Relaxed structures from a DFT study of these cases:
- RuO4 adsorbed on Si(100)-(2×1), with one OH and one H on each dimer, and every OH on the same side of the row
- the reaction Si-H* + RuO4 → Si-(RuO4·H)* on Si(100)-(2×1), with one OH and one H on each dimer, and every OH on the same side of the row

They can include metastable forms and reference structures, such as a clean host or a free molecule. Learned potentials proposed many of the starting structures, and made any amorphous part.

A slab (H24O8RuSi56), relaxed in r2SCAN+rVV10 with the first 32 atoms held:
89
Lattice="10.8715 0 0 0 10.8715 0 0 0 27.5" pbc="T T F"
H 0.806 0.806 6.006
H 6.239 0.804 6
H 1.912 1.912 6.006
H 7.35 1.914 6
H 3.524 3.524 6.006
H 8.957 3.522 6
H 4.63 4.63 6.006
H 10.068 4.632 6
H 0.804 6.239 6
H 6.242 6.242 6.006
H 7.348 7.348 6.006
H 1.914 7.35 6
H 3.522 8.957 6
H 8.959 8.959 6.006
H 4.632 10.068 6
H 10.066 10.066 6.006
Si 0 0 6.928
Si 5.436 0 6.928
Si 2.718 2.718 6.928
Si 8.154 2.718 6.928
Si 0 5.436 6.928
Si 5.436 5.436 6.928
Si 2.718 8.154 6.928
Si 8.154 8.154 6.928
Si 4.077 1.359 8.287
Si 9.513 1.359 8.287
Si 1.359 4.077 8.287
Si 6.795 4.077 8.287
Si 4.077 6.795 8.287
Si 9.513 6.795 8.287
Si 1.359 9.513 8.287
Si 6.795 9.513 8.287
Si 8.148 0.017 9.635
Si 5.459 2.702 9.641
Si 10.848 2.732 9.646
Si 8.173 5.409 9.646
Si 2.691 5.469 9.645
Si 5.405 8.177 9.642
Si 2.736 10.847 9.644
Si 0.024 8.138 9.651
Si 1.346 1.339 10.929
Si 4.078 4.092 10.916
Si 6.778 6.789 10.914
Si 9.522 9.523 10.938
Si 6.827 1.371 11.05
Si 9.51 4.062 11.081
Si 1.363 6.808 11.096
Si 4.074 9.518 11.083
Si 2.721 2.707 12.207
Si 8.158 8.131 12.215
Si 10.867 0.007 12.296
Si 5.426 5.439 12.26
Si 5.498 10.865 12.424
Si 8.149 2.712 12.499
Si 0.009 5.41 12.464
Si 2.725 8.171 12.512
Si 4.144 1.506 13.615
Si 1.455 3.98 13.7
Si 6.708 4.145 13.742
Si 9.406 6.801 13.681
Si 6.878 9.424 13.698
Si 9.558 1.286 13.791
Si 4.143 6.732 13.76
Si 1.236 9.539 13.773
H 3.183 0.605 14.353
Si 7.635 5.931 14.944
Si 10.316 8.548 14.918
Si 0.429 2.315 15.021
Si 4.924 3.246 14.983
Si 3.186 4.947 14.977
Si 5.941 7.668 14.961
Si 8.649 10.298 14.969
Si 1.635 0.269 15.481
H 8.036 5.57 16.335
H 10.661 8.083 16.292
H 5.303 2.806 16.356
O 10.744 2.942 16.452
O 2.608 5.304 16.488
O 5.479 8.126 16.485
O 8.107 10.585 16.514
O 2.992 10.858 16.473
H 2.752 6.188 16.85
O 0.675 10.551 16.787
H 0.427 3.616 16.86
H 6.011 8.82 16.89
H 8.784 0.007 17.134
O 2.31 8.267 17.608
Ru 2.104 9.921 17.855
O 2.171 10.747 19.304

A slab (H24O8RuSi56), relaxed in r2SCAN+rVV10 with the first 32 atoms held:
89
Lattice="10.8715 0 0 0 10.8715 0 0 0 27.5" pbc="T T F"
H 0.806 0.806 6.006
H 6.239 0.804 6
H 1.912 1.912 6.006
H 7.35 1.914 6
H 3.524 3.524 6.006
H 8.957 3.522 6
H 4.63 4.63 6.006
H 10.068 4.632 6
H 0.804 6.239 6
H 6.242 6.242 6.006
H 7.348 7.348 6.006
H 1.914 7.35 6
H 3.522 8.957 6
H 8.959 8.959 6.006
H 4.632 10.068 6
H 10.066 10.066 6.006
Si 0 0 6.928
Si 5.436 0 6.928
Si 2.718 2.718 6.928
Si 8.154 2.718 6.928
Si 0 5.436 6.928
Si 5.436 5.436 6.928
Si 2.718 8.154 6.928
Si 8.154 8.154 6.928
Si 4.077 1.359 8.287
Si 9.513 1.359 8.287
Si 1.359 4.077 8.287
Si 6.795 4.077 8.287
Si 4.077 6.795 8.287
Si 9.513 6.795 8.287
Si 1.359 9.513 8.287
Si 6.795 9.513 8.287
Si 5.409 2.718 9.621
Si 8.158 5.438 9.637
Si 8.201 10.844 9.573
Si 2.748 0 9.658
Si 10.853 2.737 9.661
Si 2.699 5.438 9.688
Si 0.012 8.125 9.66
Si 5.421 8.167 9.657
Si 6.912 1.397 10.845
Si 1.39 1.389 10.968
Si 3.988 3.973 11.017
Si 6.76 6.763 10.972
Si 9.482 9.483 10.963
Si 9.495 4.119 11.055
Si 1.358 6.827 11.117
Si 4.098 9.517 11.096
Si 5.686 0.027 12.22
Si 5.376 5.368 12.246
Si 0 10.868 12.196
Si 8.139 8.101 12.327
Si 8.045 2.778 12.369
Si 2.683 2.619 12.491
Si 10.831 5.452 12.486
Si 2.7 8.246 12.522
O 5.131 1.282 13.186
Si 9.543 1.408 13.481
Si 3.982 6.616 13.642
Si 1.283 4.009 13.784
Si 6.568 4.04 13.77
Si 9.387 6.783 13.809
Si 1.24 9.669 13.785
Si 6.764 8.886 14.075
Ru 6.35 0.15 14.43
O 8.626 0.345 14.408
Si 3.836 1.397 14.4
Si 0.19 2.318 14.97
Si 2.99 5.026 15.002
Si 7.597 5.722 15.005
Si 10.539 8.449 15.028
O 4.516 0.03 15.114
Si 5.675 7.164 15.114
Si 1.797 0.6 15.24
Si 4.738 3.413 15.215
O 7.463 9.453 15.588
Si 8.985 10.116 15.613
H 0.281 7.923 16.281
O 10.231 2.684 16.389
H 8.024 5.306 16.374
O 2.477 5.659 16.448
H 5.218 3.418 16.634
O 5.137 7.566 16.634
H 1.808 0.111 16.653
H 5.111 8.511 16.824
H 3.1 6.27 16.863
O 9.257 0.025 16.998
H 9.524 0.96 16.978
H 10.672 3.269 17.012

A slab (H24O8RuSi56), relaxed in r2SCAN+rVV10 with the first 32 atoms held:
89
Lattice="10.8715 0 0 0 10.8715 0 0 0 27.5" pbc="T T F"
H 0.806 0.806 6.006
H 6.239 0.804 6
H 1.912 1.912 6.006
H 7.35 1.914 6
H 3.524 3.524 6.006
H 8.957 3.522 6
H 4.63 4.63 6.006
H 10.068 4.632 6
H 0.804 6.239 6
H 6.242 6.242 6.006
H 7.348 7.348 6.006
H 1.914 7.35 6
H 3.522 8.957 6
H 8.959 8.959 6.006
H 4.632 10.068 6
H 10.066 10.066 6.006
Si 0 0 6.928
Si 5.436 0 6.928
Si 2.718 2.718 6.928
Si 8.154 2.718 6.928
Si 0 5.436 6.928
Si 5.436 5.436 6.928
Si 2.718 8.154 6.928
Si 8.154 8.154 6.928
Si 4.077 1.359 8.287
Si 9.513 1.359 8.287
Si 1.359 4.077 8.287
Si 6.795 4.077 8.287
Si 4.077 6.795 8.287
Si 9.513 6.795 8.287
Si 1.359 9.513 8.287
Si 6.795 9.513 8.287
Si 8.15 0.017 9.636
Si 5.417 2.711 9.65
Si 2.704 5.443 9.645
Si 8.175 5.408 9.637
Si 0.022 8.152 9.626
Si 5.418 8.161 9.638
Si 10.861 2.733 9.651
Si 2.733 10.869 9.668
Si 6.794 6.777 10.925
Si 9.548 9.535 10.94
Si 1.383 1.41 10.992
Si 6.779 1.355 11.015
Si 4.023 4.05 10.997
Si 1.37 6.816 11.017
Si 9.51 4.066 11.06
Si 4.074 9.487 11.061
Si 8.172 8.15 12.217
Si 5.455 5.382 12.254
Si 0.076 10.865 12.294
Si 8.128 2.679 12.418
Si 10.863 5.497 12.375
Si 5.465 10.844 12.403
Si 2.656 2.763 12.451
Si 2.73 8.113 12.458
Si 9.448 1.158 13.669
Si 4.071 1.336 13.71
Si 6.763 4.113 13.732
Si 4.218 6.724 13.702
Si 9.465 6.87 13.68
Si 6.878 9.432 13.684
Si 1.156 4.108 13.846
Si 1.346 9.524 13.758
Si 10.527 2.741 14.927
Si 7.709 5.923 14.911
Si 6.012 7.646 14.892
Si 10.396 8.612 14.947
Si 5.202 2.907 15.023
Si 8.637 10.268 14.964
O 1.74 5.107 15.084
Si 2.746 10.853 15.11
Si 3.316 5.436 15.431
O 3.932 3.879 15.56
H 3.636 9.952 15.906
Ru 1.829 2.846 15.995
O 1.797 0.919 16.05
H 5.84 2.327 16.235
H 8.075 5.581 16.317
H 10.73 8.205 16.343
O 10.668 2.722 16.521
O 5.521 8.016 16.45
O 8.105 10.677 16.483
O 3.424 6.246 16.816
H 4.098 6.943 16.888
H 6.002 8.709 16.914
H 8.706 0.34 17.014
O 1.949 3.817 17.584
H 1.069 3.79 17.991

A slab (H24O8RuSi56), relaxed in r2SCAN+rVV10 with the first 32 atoms held:
89
Lattice="10.8715 0 0 0 10.8715 0 0 0 27.5" pbc="T T F"
H 0.806 0.806 6.006
H 6.239 0.804 6
H 1.912 1.912 6.006
H 7.35 1.914 6
H 3.524 3.524 6.006
H 8.957 3.522 6
H 4.63 4.63 6.006
H 10.068 4.632 6
H 0.804 6.239 6
H 6.242 6.242 6.006
H 7.348 7.348 6.006
H 1.914 7.35 6
H 3.522 8.957 6
H 8.959 8.959 6.006
H 4.632 10.068 6
H 10.066 10.066 6.006
Si 0 0 6.928
Si 5.436 0 6.928
Si 2.718 2.718 6.928
Si 8.154 2.718 6.928
Si 0 5.436 6.928
Si 5.436 5.436 6.928
Si 2.718 8.154 6.928
Si 8.154 8.154 6.928
Si 4.077 1.359 8.287
Si 9.513 1.359 8.287
Si 1.359 4.077 8.287
Si 6.795 4.077 8.287
Si 4.077 6.795 8.287
Si 9.513 6.795 8.287
Si 1.359 9.513 8.287
Si 6.795 9.513 8.287
Si 8.138 0.019 9.64
Si 5.45 2.706 9.632
Si 10.851 2.739 9.645
Si 8.18 5.404 9.642
Si 2.694 5.463 9.649
Si 5.411 8.176 9.645
Si 2.73 10.851 9.646
Si 0.027 8.137 9.651
Si 1.357 1.365 10.935
Si 4.087 4.092 10.925
Si 6.796 6.786 10.91
Si 9.528 9.53 10.934
Si 6.778 1.354 11.043
Si 9.514 4.063 11.086
Si 1.359 6.796 11.097
Si 4.058 9.505 11.079
Si 2.764 2.692 12.232
Si 8.193 8.114 12.207
Si 10.867 0.035 12.289
Si 5.435 5.456 12.261
Si 8.108 2.711 12.449
Si 5.444 10.858 12.442
Si 0.006 5.418 12.491
Si 2.708 8.163 12.513
Si 6.839 9.367 13.629
Si 9.389 1.197 13.728
Si 4.066 1.423 13.723
Si 1.547 4.056 13.685
Si 6.732 4.16 13.724
Si 9.459 6.854 13.736
Si 4.164 6.754 13.771
Si 1.275 9.609 13.767
O 10.177 2.056 14.937
Si 7.661 5.941 14.95
Si 8.529 10.25 14.946
Si 2.337 0.462 14.988
Si 4.968 3.223 14.951
Si 3.28 4.958 14.972
Si 5.958 7.667 14.966
Si 10.35 8.654 14.965
Si 0.902 2.386 15.196
H 2.788 0.028 16.342
H 5.35 2.834 16.341
H 8.044 5.554 16.34
H 10.707 8.281 16.366
O 2.768 5.38 16.483
O 5.561 8.212 16.472
O 7.913 10.583 16.451
H 9.651 1.983 16.635
O 1.021 2.952 16.748
H 6.127 8.909 16.825
H 2.185 4.725 16.891
H 8.458 0.222 17.07
O 9.626 1.723 17.58
Ru 0.331 2.321 18.419
O 1.248 0.997 18.871
O 10.814 3.653 19.355

A slab (H24O8RuSi56), relaxed in r2SCAN+rVV10 with the first 32 atoms held:
89
Lattice="10.8715 0 0 0 10.8715 0 0 0 27.5" pbc="T T F"
H 0.806 0.806 6.006
H 6.239 0.804 6
H 1.912 1.912 6.006
H 7.35 1.914 6
H 3.524 3.524 6.006
H 8.957 3.522 6
H 4.63 4.63 6.006
H 10.068 4.632 6
H 0.804 6.239 6
H 6.242 6.242 6.006
H 7.348 7.348 6.006
H 1.914 7.35 6
H 3.522 8.957 6
H 8.959 8.959 6.006
H 4.632 10.068 6
H 10.066 10.066 6.006
Si 0 0 6.928
Si 5.436 0 6.928
Si 2.718 2.718 6.928
Si 8.154 2.718 6.928
Si 0 5.436 6.928
Si 5.436 5.436 6.928
Si 2.718 8.154 6.928
Si 8.154 8.154 6.928
Si 4.077 1.359 8.287
Si 9.513 1.359 8.287
Si 1.359 4.077 8.287
Si 6.795 4.077 8.287
Si 4.077 6.795 8.287
Si 9.513 6.795 8.287
Si 1.359 9.513 8.287
Si 6.795 9.513 8.287
Si 8.134 0.03 9.643
Si 5.462 2.701 9.644
Si 10.832 2.75 9.641
Si 2.703 5.461 9.648
Si 0.027 8.134 9.646
Si 5.423 8.153 9.636
Si 2.734 10.849 9.639
Si 8.17 5.413 9.653
Si 1.329 1.354 10.903
Si 4.096 4.09 10.929
Si 6.784 6.777 10.948
Si 9.516 9.522 10.918
Si 4.068 9.477 11.044
Si 6.801 1.371 11.082
Si 9.503 4.08 11.1
Si 1.369 6.799 11.085
Si 2.706 2.716 12.184
Si 8.177 8.143 12.224
Si 10.866 0.004 12.258
Si 5.433 5.425 12.309
Si 5.457 10.805 12.404
Si 8.148 2.721 12.521
Si 0.018 5.439 12.48
Si 2.726 8.158 12.494
Si 3.936 1.296 13.56
Si 1.457 3.989 13.702
Si 9.492 6.905 13.717
Si 6.89 9.434 13.695
Si 1.302 9.605 13.738
Si 9.59 1.298 13.761
Si 6.782 4.201 13.804
Si 4.148 6.749 13.786
H 4.866 2.329 14.16
Si 2.231 0.516 14.965
Si 0.519 2.236 14.967
Si 3.157 4.972 15.003
Si 7.731 6.012 14.964
Si 5.968 7.686 14.977
Si 10.382 8.692 14.954
Si 8.636 10.381 14.97
Si 5.146 3.685 15.447
H 2.67 0.133 16.336
O 5.155 2.232 16.346
H 8.158 5.652 16.346
H 10.748 8.298 16.347
O 0.03 2.681 16.484
O 2.46 5.331 16.474
O 5.486 8.159 16.489
O 8.062 10.701 16.491
H 8.29 0.661 16.925
H 0.559 3.352 16.927
O 5.708 4.457 16.875
H 6.041 8.818 16.921
H 3.033 5.753 17.122
Ru 5.905 2.908 17.941
O 7.51 2.406 18.011
O 4.783 2.912 19.18

A slab (H24O8RuSi56), relaxed in r2SCAN+rVV10 with the first 32 atoms held:
89
Lattice="10.8715 0 0 0 10.8715 0 0 0 27.5" pbc="T T F"
H 0.806 0.806 6.006
H 6.239 0.804 6
H 1.912 1.912 6.006
H 7.35 1.914 6
H 3.524 3.524 6.006
H 8.957 3.522 6
H 4.63 4.63 6.006
H 10.068 4.632 6
H 0.804 6.239 6
H 6.242 6.242 6.006
H 7.348 7.348 6.006
H 1.914 7.35 6
H 3.522 8.957 6
H 8.959 8.959 6.006
H 4.632 10.068 6
H 10.066 10.066 6.006
Si 0 0 6.928
Si 5.436 0 6.928
Si 2.718 2.718 6.928
Si 8.154 2.718 6.928
Si 0 5.436 6.928
Si 5.436 5.436 6.928
Si 2.718 8.154 6.928
Si 8.154 8.154 6.928
Si 4.077 1.359 8.287
Si 9.513 1.359 8.287
Si 1.359 4.077 8.287
Si 6.795 4.077 8.287
Si 4.077 6.795 8.287
Si 9.513 6.795 8.287
Si 1.359 9.513 8.287
Si 6.795 9.513 8.287
Si 5.468 2.701 9.645
Si 8.171 5.403 9.645
Si 2.696 5.463 9.648
Si 0.026 8.144 9.649
Si 5.409 8.177 9.648
Si 2.728 10.846 9.649
Si 8.136 0.025 9.652
Si 10.847 2.736 9.652
Si 1.339 1.343 10.935
Si 4.092 4.09 10.913
Si 6.783 6.78 10.913
Si 9.529 9.533 10.935
Si 6.81 1.371 11.084
Si 9.501 4.062 11.084
Si 1.364 6.808 11.081
Si 4.064 9.508 11.081
Si 2.753 2.69 12.199
Si 8.183 8.118 12.2
Si 10.853 0.019 12.325
Si 5.427 5.445 12.275
Si 5.44 0.001 12.457
Si 8.165 2.707 12.534
Si 0 5.432 12.457
Si 2.713 8.159 12.516
Si 1.456 3.992 13.622
Si 6.88 9.416 13.622
Si 4.027 1.428 13.715
Si 6.72 4.152 13.747
Si 9.445 6.845 13.715
Si 4.138 6.734 13.783
Si 1.286 9.586 13.782
Si 9.572 1.301 13.869
Si 2.249 0.518 14.968
Si 0.587 2.281 14.995
Si 4.922 3.222 14.953
Si 3.179 4.909 14.957
Si 7.651 5.949 14.952
Si 5.964 7.693 14.957
Si 10.354 8.624 14.968
Si 8.59 10.285 14.993
H 2.697 0.17 16.348
H 5.285 2.829 16.346
H 8.043 5.587 16.346
H 10.702 8.178 16.348
O 0.424 3.073 16.444
O 7.801 10.446 16.444
O 2.613 5.289 16.456
O 5.585 8.258 16.457
O 10.757 0.12 16.677
H 1.889 4.724 16.758
H 6.153 8.981 16.759
H 0.307 2.592 17.278
H 8.284 10.571 17.276
Ru 10.811 0.067 18.398
O 0.334 1.644 18.922
O 1.079 9.797 18.884
O 9.236 10.551 18.928

A slab (H24O8RuSi56), relaxed in r2SCAN+rVV10 with the first 32 atoms held:
89
Lattice="10.8715 0 0 0 10.8715 0 0 0 27.5" pbc="T T F"
H 0.806 0.806 6.006
H 6.239 0.804 6
H 1.912 1.912 6.006
H 7.35 1.914 6
H 3.524 3.524 6.006
H 8.957 3.522 6
H 4.63 4.63 6.006
H 10.068 4.632 6
H 0.804 6.239 6
H 6.242 6.242 6.006
H 7.348 7.348 6.006
H 1.914 7.35 6
H 3.522 8.957 6
H 8.959 8.959 6.006
H 4.632 10.068 6
H 10.066 10.066 6.006
Si 0 0 6.928
Si 5.436 0 6.928
Si 2.718 2.718 6.928
Si 8.154 2.718 6.928
Si 0 5.436 6.928
Si 5.436 5.436 6.928
Si 2.718 8.154 6.928
Si 8.154 8.154 6.928
Si 4.077 1.359 8.287
Si 9.513 1.359 8.287
Si 1.359 4.077 8.287
Si 6.795 4.077 8.287
Si 4.077 6.795 8.287
Si 9.513 6.795 8.287
Si 1.359 9.513 8.287
Si 6.795 9.513 8.287
Si 8.129 0.022 9.647
Si 5.452 2.689 9.64
Si 10.856 2.74 9.648
Si 8.177 5.42 9.645
Si 2.694 5.459 9.646
Si 0.016 8.13 9.639
Si 5.412 8.178 9.65
Si 2.744 10.854 9.65
Si 1.373 1.371 10.933
Si 4.063 4.06 10.915
Si 6.795 6.802 10.928
Si 9.506 9.504 10.919
Si 6.786 1.356 11.079
Si 9.523 4.085 11.073
Si 1.356 6.801 11.074
Si 4.081 9.514 11.092
Si 5.449 5.391 12.219
Si 0.033 10.839 12.215
Si 2.709 2.742 12.291
Si 8.147 8.16 12.267
Si 5.429 0.01 12.506
Si 8.168 2.715 12.454
Si 0.002 5.453 12.49
Si 2.721 8.133 12.49
Si 9.607 1.272 13.642
Si 6.759 4.141 13.717
Si 4.129 6.635 13.671
Si 9.452 6.884 13.745
Si 1.309 9.582 13.742
Si 4.01 1.452 13.766
Si 1.415 4.05 13.778
Si 6.855 9.452 13.764
Si 7.665 5.937 14.945
Si 5.901 7.589 14.909
Si 2.214 0.513 14.969
Si 0.462 2.177 14.991
Si 5.032 3.198 14.989
Si 10.38 8.673 14.963
Si 8.684 10.403 14.957
Si 3.224 4.773 15.263
H 5.477 2.757 16.344
H 2.573 0.133 16.366
O 2.412 3.674 16.435
H 8.005 5.565 16.35
O 5.232 7.88 16.418
H 10.748 8.3 16.36
O 8.259 0.052 16.467
O 10.583 2.341 16.452
O 3.213 5.908 16.498
H 3.844 6.649 16.572
H 8.819 0.757 16.818
H 5.785 8.237 17.119
H 0.239 2.523 17.256
O 0.853 5.677 17.886
Ru 2.026 4.471 18.05
O 1.178 3.103 18.68
O 3.365 4.72 19.045

A slab (H24O8RuSi56, net moment 1 μB), relaxed in r2SCAN+rVV10 with the first 32 atoms held:
89
Lattice="10.8715 0 0 0 10.8715 0 0 0 27.5" pbc="T T F"
H 0.806 0.806 6.006
H 6.239 0.804 6
H 1.912 1.912 6.006
H 7.35 1.914 6
H 3.524 3.524 6.006
H 8.957 3.522 6
H 4.63 4.63 6.006
H 10.068 4.632 6
H 0.804 6.239 6
H 6.242 6.242 6.006
H 7.348 7.348 6.006
H 1.914 7.35 6
H 3.522 8.957 6
H 8.959 8.959 6.006
H 4.632 10.068 6
H 10.066 10.066 6.006
Si 0 0 6.928
Si 5.436 0 6.928
Si 2.718 2.718 6.928
Si 8.154 2.718 6.928
Si 0 5.436 6.928
Si 5.436 5.436 6.928
Si 2.718 8.154 6.928
Si 8.154 8.154 6.928
Si 4.077 1.359 8.287
Si 9.513 1.359 8.287
Si 1.359 4.077 8.287
Si 6.795 4.077 8.287
Si 4.077 6.795 8.287
Si 9.513 6.795 8.287
Si 1.359 9.513 8.287
Si 6.795 9.513 8.287
Si 8.129 0.023 9.648
Si 5.451 2.692 9.641
Si 8.177 5.42 9.646
Si 2.693 5.46 9.648
Si 0.017 8.129 9.639
Si 10.857 2.74 9.65
Si 5.413 8.177 9.652
Si 2.744 10.854 9.65
Si 1.376 1.373 10.935
Si 4.064 4.063 10.918
Si 6.795 6.8 10.93
Si 9.507 9.504 10.917
Si 6.783 1.357 11.078
Si 9.523 4.086 11.076
Si 1.355 6.802 11.076
Si 4.08 9.513 11.09
Si 5.443 5.399 12.228
Si 0.033 10.841 12.214
Si 2.714 2.742 12.296
Si 8.151 8.157 12.265
Si 5.426 0.009 12.506
Si 8.16 2.72 12.457
Si 0.007 5.449 12.499
Si 2.722 8.134 12.495
Si 9.596 1.27 13.635
Si 6.748 4.141 13.726
Si 4.114 6.63 13.682
Si 9.452 6.882 13.748
Si 1.307 9.585 13.743
Si 4.013 1.451 13.771
Si 1.425 4.048 13.784
Si 6.852 9.446 13.755
Si 5.897 7.584 14.916
Si 2.214 0.515 14.975
Si 0.456 2.171 14.991
Si 5.032 3.188 15.01
Si 7.664 5.936 14.953
Si 10.38 8.673 14.968
Si 8.682 10.398 14.961
Si 3.22 4.743 15.352
H 5.508 2.719 16.345
H 2.572 0.129 16.371
O 10.565 2.322 16.441
H 8.007 5.566 16.357
O 5.244 7.905 16.423
H 10.749 8.301 16.364
O 8.258 0.055 16.465
O 2.396 3.684 16.476
O 3.254 5.903 16.56
H 3.866 6.659 16.595
H 8.819 0.763 16.813
H 5.807 8.259 17.118
H 0.201 2.545 17.253
O 0.779 5.709 17.844
Ru 1.941 4.507 18.094
O 1.043 3.137 18.663
O 3.23 4.704 19.162

A slab (H24O4Si56), relaxed in r2SCAN+rVV10 with the first 32 atoms held:
84
Lattice="10.8715 0 0 0 10.8715 0 0 0 27.5" pbc="T T F"
H 0.806 0.806 6.006
H 6.239 0.804 6
H 1.912 1.912 6.006
H 7.35 1.914 6
H 3.524 3.524 6.006
H 8.957 3.522 6
H 4.63 4.63 6.006
H 10.068 4.632 6
H 0.804 6.239 6
H 6.242 6.242 6.006
H 7.348 7.348 6.006
H 1.914 7.35 6
H 3.522 8.957 6
H 8.959 8.959 6.006
H 4.632 10.068 6
H 10.066 10.066 6.006
Si 0 0 6.928
Si 5.436 0 6.928
Si 2.718 2.718 6.928
Si 8.154 2.718 6.928
Si 0 5.436 6.928
Si 5.436 5.436 6.928
Si 2.718 8.154 6.928
Si 8.154 8.154 6.928
Si 4.077 1.359 8.287
Si 9.513 1.359 8.287
Si 1.359 4.077 8.287
Si 6.795 4.077 8.287
Si 4.077 6.795 8.287
Si 9.513 6.795 8.287
Si 1.359 9.513 8.287
Si 6.795 9.513 8.287
Si 8.131 0.023 9.644
Si 5.458 2.697 9.643
Si 10.849 2.741 9.644
Si 8.175 5.414 9.643
Si 2.695 5.459 9.644
Si 0.022 8.133 9.644
Si 5.413 8.177 9.644
Si 2.739 10.85 9.644
Si 1.359 1.36 10.923
Si 4.077 4.079 10.922
Si 6.795 6.796 10.922
Si 9.513 9.515 10.922
Si 6.794 1.359 11.079
Si 9.512 4.076 11.079
Si 1.358 6.795 11.079
Si 4.076 9.512 11.079
Si 2.73 2.709 12.241
Si 5.447 5.427 12.242
Si 8.165 8.144 12.24
Si 0.01 10.863 12.244
Si 8.156 2.714 12.478
Si 0.002 5.432 12.476
Si 2.721 8.15 12.477
Si 5.438 10.868 12.476
Si 9.592 1.288 13.723
Si 4.013 1.422 13.731
Si 1.439 4.006 13.719
Si 6.731 4.14 13.732
Si 4.157 6.724 13.721
Si 9.448 6.858 13.73
Si 6.875 9.441 13.717
Si 1.295 9.575 13.732
Si 2.217 0.5 14.941
Si 0.513 2.222 14.945
Si 4.934 3.218 14.941
Si 3.229 4.94 14.945
Si 7.652 5.936 14.941
Si 5.948 7.658 14.943
Si 10.37 8.653 14.941
Si 8.663 10.374 14.946
H 2.582 0.136 16.344
H 5.298 2.854 16.345
H 8.018 5.573 16.344
H 10.734 8.286 16.344
O 8.268 0.025 16.477
O 0.132 2.754 16.478
O 2.844 5.47 16.477
O 5.565 8.192 16.475
H 10.378 2.212 16.968
H 2.217 4.926 16.964
H 4.938 7.65 16.964
H 7.633 10.354 16.955

A slab (H24O4Si56), relaxed in r2SCAN+rVV10 with the first 32 atoms held:
84
Lattice="10.8715 0 0 0 10.8715 0 0 0 27.5" pbc="T T F"
H 0.806 0.806 6.006
H 6.239 0.804 6
H 1.912 1.912 6.006
H 7.35 1.914 6
H 3.524 3.524 6.006
H 8.957 3.522 6
H 4.63 4.63 6.006
H 10.068 4.632 6
H 0.804 6.239 6
H 6.242 6.242 6.006
H 7.348 7.348 6.006
H 1.914 7.35 6
H 3.522 8.957 6
H 8.959 8.959 6.006
H 4.632 10.068 6
H 10.066 10.066 6.006
Si 0 0 6.928
Si 5.436 0 6.928
Si 2.718 2.718 6.928
Si 8.154 2.718 6.928
Si 0 5.436 6.928
Si 5.436 5.436 6.928
Si 2.718 8.154 6.928
Si 8.154 8.154 6.928
Si 4.077 1.359 8.287
Si 9.513 1.359 8.287
Si 1.359 4.077 8.287
Si 6.795 4.077 8.287
Si 4.077 6.795 8.287
Si 9.513 6.795 8.287
Si 1.359 9.513 8.287
Si 6.795 9.513 8.287
Si 8.13 0.022 9.644
Si 5.454 2.692 9.644
Si 10.85 2.741 9.643
Si 8.179 5.418 9.643
Si 2.695 5.458 9.643
Si 0.017 8.13 9.644
Si 5.414 8.178 9.644
Si 2.744 10.854 9.644
Si 1.365 1.366 10.922
Si 4.07 4.07 10.92
Si 6.801 6.803 10.922
Si 9.505 9.508 10.923
Si 6.789 1.354 11.082
Si 9.515 4.08 11.078
Si 1.356 6.793 11.078
Si 4.082 9.519 11.081
Si 5.455 5.416 12.218
Si 0.019 10.853 12.222
Si 2.717 2.72 12.261
Si 8.147 8.16 12.263
Si 8.157 2.712 12.464
Si 0.005 5.431 12.485
Si 2.724 8.152 12.463
Si 5.44 10.868 12.499
Si 9.594 1.275 13.682
Si 4.006 1.431 13.743
Si 6.733 4.137 13.72
Si 4.163 6.713 13.675
Si 9.445 6.862 13.729
Si 1.3 9.575 13.722
Si 1.427 4.01 13.765
Si 6.862 9.444 13.778
Si 0.493 2.182 14.95
Si 3.256 4.945 14.946
Si 7.649 5.933 14.934
Si 10.375 8.658 14.934
Si 2.215 0.492 14.952
Si 4.945 3.222 14.951
Si 5.916 7.631 14.959
Si 8.674 10.388 14.96
H 8.024 5.548 16.332
H 10.758 8.284 16.333
H 2.571 0.122 16.354
H 5.316 2.867 16.352
O 0.044 2.459 16.535
O 2.982 5.406 16.529
O 5.436 8.046 16.489
O 8.245 10.857 16.49
H 10.4 3.253 16.7
H 2.162 5.875 16.705
H 8.884 0.542 16.946
H 4.846 7.417 16.918
